DFT results

PET-OMat-S (machine-learned potential) gives tetragonal Ti$_4$CrFe$_3$ (#123) a bulk modulus B$_0$ of 161 GPa.
EAM (force field) predicts that monoclinic TaMoCo$_5$Pt (#5) has a bulk modulus B$_0$ of 175 GPa.
PET-OMat-S (machine-learned potential) predicts that In2SnGeSe4 (P2/m) has a bulk modulus B$_0$ of 48 GPa.
PET-OMat-S (machine-learned potential) gives cubic NbRu$_2$Li (#225) (lattice fixed to that of NbRu$_2$Zn) a bulk modulus B$_0$ of 155 GPa.
hybrid DFT (HSE06) predicts that rhombohedral Nb$_3$Ru$_4$In (#166) has a bulk modulus B$_0$ of 245 GPa.
MACE-MPA-0 (machine-learned potential) predicts that monoclinic NbNi$_5$ (#12) has a bulk modulus B$_0$ of 213 GPa.
PET-OMAD-S (machine-learned potential) predicts that Sn2Zn2SeTe3 (R-3m) has a bulk modulus B$_0$ of 54 GPa.
DFT-PBEsol gives trigonal Mg$_5$ZnS$_4$Te$_2$ (#156) a bulk modulus B$_0$ of 50 GPa.
DFT (r2SCAN) predicts that In2GaBP4 (I-42m) (on the lattice of In2GaBAs4) has a bulk modulus B$_0$ of 50 GPa.
MACE-MPA-0 (machine-learned potential) predicts that tetragonal YCu$_2$GeP (#107) has a bulk modulus B$_0$ of 97 GPa.
DFT (r2SCAN) gives orthorhombic PtCo$_5$Al$_6$ (#65) (remark: doubtful) a bulk modulus B$_0$ of 183 GPa.
hybrid DFT (HSE06) gives rhombohedral CaNi$_4$In$_2$Sn (#166) a bulk modulus B$_0$ of 54 GPa.
SevenNet-0 (machine-learned potential) gives cubic V$_6$AlSn (#200) a bulk modulus B$_0$ of 144 GPa.
DFT (LDA) predicts that rhombohedral CaLaPTe (#160) has a bulk modulus B$_0$ of 59 GPa.
MACE-MPA-0 (machine-learned potential) predicts that monoclinic NbCrW$_4$CN$_5$ (#6) has a bulk modulus B$_0$ of 356 GPa.
SevenNet-l3i5 (machine-learned potential) gives rhombohedral In$_3$Ga$_4$Sb$_4$As$_3$ (#160) a bulk modulus B$_0$ of 39 GPa.
SOGGA predicts that cubic Cs$_2$PdH$_6$ (#225) has a bulk modulus B$_0$ of 14 GPa.
PET-OMat-S (machine-learned potential) predicts that orthorhombic La$_2$CoFeSi$_4$ (#38) has a bulk modulus B$_0$ of 101 GPa.
MACE-MPA-0 (machine-learned potential) predicts that tetragonal InSbTe$_2$ (#123) has a bulk modulus B$_0$ of 35 GPa.
DFT (r2SCAN) predicts that trigonal Mg$_2$Y$_3$Al (#164) has a bulk modulus B$_0$ of 52 GPa.
HSE12 predicts that AuAgZn2 (Fm-3m) has a bulk modulus B$_0$ of 113 GPa.
DFT-PBEsol predicts that Ti3Ir (P4/mmm) has a bulk modulus B$_0$ of 179 GPa.
EAM (force field) predicts that orthorhombic NiAgCu$_6$ (#25) has a bulk modulus B$_0$ of 120 GPa.
MACE-MPA-0 (machine-learned potential) predicts that NiV2MoO6 (R3) (remark: not the ground state; doubtful: it relaxed to a cell whose proportions differ from the given one's by over 8%) has a bulk modulus B$_0$ of 166 GPa.